{"compound": "C34H44", "space_group": "P-1", "system": "at 4.5 gigapascals", "method": "SCC-DFTB+LJ (tight binding)", "calculated band gap [eV]": 1.73}
{"compound": "CrCoPt2", "space_group": "P4/mmm", "method": "HSE", "calculated band gap [eV]": 0.00}
{"compound": "NbRu2Al3", "space_group": "P4/mmm", "system": "+1.12% shear, axes [001] and [100]", "method": "HSE", "calculated band gap [eV]": 0.00}
{"compound": "D022-TiNi3", "method": "DFT-LDA", "calculated band gap [eV]": 0.00}